Calculated properties

SiC (silicon carbide), Mo interstitial migration, 3C, q = 0 by RPA+ on r2SCAN's orbitals (remark: this method missed its lab check) => migration energy for three-dimensional diffusion 2.64 eV
ordered In$_{0.5}$Ga$_{0.5}$As, H interstitial migration, ordered zinc-blende, q = +1 by RPA+ on r2SCAN's orbitals => E$_m$ along [0 1 0] 0.72 eV
Si$_3$N$_4$ (silicon nitride), K interstitial migration, β-phase, q = +1 by r2SCAN (remark: this method missed its lab check) => E$_m$ along [0 0 1] 0.10 eV
HfO$_2$ (hafnium oxide), F interstitial migration, polar orthorhombic, q = -1 by RPA+ on r2SCAN's orbitals (remark: this method missed its lab check) => E$_m$ along [1 0 0] 0.84 eV
wesselsite (strontium copper tetrasilicate), Sr vacancy hopping, ion charge: 2, path: the easiest by HSE06 on a learned potential's paths => activation energy for migration 2.81 eV
Sc$_2$O$_3$ (scandium oxide) (Ia-3, cubic), Zn interstitial migration, bixbyite, q = 0 by r2SCAN => migration barrier in all three dimensions 0.80 eV
SrTiO$_3$ (strontium titanate), N interstitial migration, tetragonal, q = -1 by RPA+ on HSE06's orbitals (remark: this method missed its lab check) => migration energy for three-dimensional diffusion 1.20 eV
TiO$_2$ (titanium dioxide), F interstitial migration, anatase, q = -1 by RPA+ on HSE06's orbitals (remark: this method missed its lab check) => migration energy for three-dimensional diffusion 0.16 eV